{"formula": "N vacancy in the near-interface region of Si3N4 on polar-face GaN", "case": "1.8 Å inside the a-Si3N4 layer, measured from interface 2 with the N-face (000-1) of GaN, site bonded to 3 Si atoms", "xc": "hybrid DFT (HSE06)", "remark": "one site in one model; this method missed its lab check", "thermodynamic charge-state transition energy (+2/+1) measured from the valence band top of amorphous Si3N4 [eV]": 1.29, "EC − Et (+2/+1, a-Si3N4) [eV]": 3.16, "ε(+1/-1) − E_VBM, GaN [eV]": 2.38, "(+1/-1) charge transition level below the CBM of GaN [eV]": 0.83, "thermodynamic charge-state transition energy (+1/-1) measured from the valence band top of amorphous Si3N4 [eV]": 2.05, "EC − Et (+1/-1, a-Si3N4) [eV]": 2.40}
{"formula": "hydroxylated α-Al2O3(0001) surface with 15.3 bridging OH groups per nm²", "case": "band of the Al-O stretch of OH bonded to two Al (3 modes per cell) at the reacting site after the step O-H* + HfI4 → O-HfI3* + HI, supercell cross-section 1.4 nm²", "xc": "rev-vdW-DF2", "remark": "such values missed their lab check in r2SCAN+rVV10; the product may have lower forms; less sure, as it couples to atoms that were held", "intensity-weighted band centre (harmonic) [cm^-1]": 670}
{"formula": "Ga1 N1", "case": "nearest-neighbor H_i–Sn_Ga pair, charge +1, spin 1/2, about Cs symmetry, nucleus: Ga with 4 N at 1.93 to 1.95 Å, 3.27 Å from the atom with the most spin, mean of 2 alike", "xc": "DD-PBE0 on HSE06 geometries", "remark": "this charge is never the stable one", "CQ(⁶⁹Ga) [MHz]": 8.66, "spin-up minus spin-down electron count in the atom's Voronoi cell [electrons]": 0.007}
{"formula": "alpha-quartz SiO2", "case": "nearest-neighbor V_Si–S_O pair, charge +1, spin 1/2, about C1 symmetry, nucleus: O with 2 Si at 1.61 to 1.62 Å, 3.5 Å from the atom with the most spin", "xc": "PBEsol on HSE06 geometries", "remark": "this charge is never the stable one", "¹⁷O A_iso [MHz]": -8.35, "electron–nuclear dipolar coupling constant T for ¹⁷O (A∥ = A_iso + 2T) [MHz]": -0.92, "¹⁷O NQCC [MHz]": -5.17, "spin-up minus spin-down electron count in the atom's Voronoi cell [electrons]": 0.015}
{"formula": "SiH3Cl* ⟶ SiH3* + Cl* on a 5.1 nm⁻² F-precovered, Si-terminated IrSi(011) surface (b < a < c)", "case": "cell cross-section 1.57 nm^2", "xc": "r2SCAN+rVV10//rev-vdW-DF2", "remark": "not checked against measurements; it may split as it lands", "reaction energy for separately adsorbed reactants and products [eV]": -0.97}
{"formula": "Ta2N", "sg": "P-31m", "case": "interstitial Mo", "xc": "RPBE on r2SCAN geometries", "remark": "not checked against measurements", "solution energy of Mo relative to bulk Mo [eV]": 6.99}
{"formula": "reaction chd* → cyclo[CH2CHCHCHCHCH]* + H* on Rh(111) precovered with 1.9 (MeCp) per nm²", "case": "1.57 nm² cell, chd: 1,3-cyclohexadiene", "xc": "harmonic transition-state theory on optB88-vdW//rev-vdW-DF2", "remark": "the same calculation in rev-vdW-DF2 missed its lab check on clean surfaces' barriers; any barrier to entering the layer is left out; the saddle is mainly another motion than the bond's breaking; may be too fast, as any rise to the separated fragments isn't counted", "decadic logarithm of the reactive sticking coefficient at 300 °C in the absence of blocking by the layer": 0.0}
{"formula": "adsorbate-free β-Si3N4(0001)", "case": "C atom (in C4H10AlO; bonded to 3 H and C; one of 2 alike) of the adsorbed product of the step AlMe2(OiPr) → AlMe(OiPr)* + Me*, coverage = 0.67/nm2", "xc": "PBEsol ΔSCF on r2SCAN+rVV10 geometries", "remark": "not checked against measurements; the surface is metastable, as it has a lower form; the product may have lower forms", "C 1s core-level shift (CLS) referenced to the C atom with 3 H and one C as neighbors in an isolated AlMe2(OiPr) molecule [eV]": 0.30}